Simulation summary

Compound, Space group, Case, Functional, "δIS (Sn, rel. to CaSnO₃ or SnO₂) [mm/s]", Sn quadrupole splitting [mm/s], Vzz(Sn) [×10²¹ V/m²], tin electric field gradient (EFG) asymmetry parameter
Mg₄N₄Sn, P1̄, 119Sn Mössbauer spectroscopy, DFT-r2SCAN, 0.90, 1.08, -12.7, 0.41
La4RuSn2, C2/m, 119Sn Mössbauer spectrum, DFT-r2SCAN, 1.97, -1.71, 20.6, 0.06
Ag2SnAsS4, P1, 119Sn Mössbauer spectrum, DFT-r2SCAN, 2.84, 0.68, -7.94, 0.48
Ba2Rh2Sn, C2/c, 119Sn Mössbauer spectrum, DFT-r2SCAN, 1.84, 0.38, -4.40, 0.44
Cl₄F₂Rb₂Sn, C2/m, 119Sn Mössbauer spectroscopy, r2SCAN+rVV10, 0.32, 0.41, -4.94, 0.09
Se₂Sn, R3̄m, 119Sn Mössbauer spectroscopy, r2SCAN+rVV10, 1.34, -0.01, 0.092, 0.00
Au₃Bi₂Sn₂, C2/m, 119Sn Mössbauer spectroscopy, r2SCAN+rVV10, 2.23, -0.79, 8.88, 0.66
Al₂Au₂Sn, P6₃/mmc, 119Sn Mössbauer spectroscopy, DFT-r2SCAN, 1.99, -0.72, 8.70, 0.00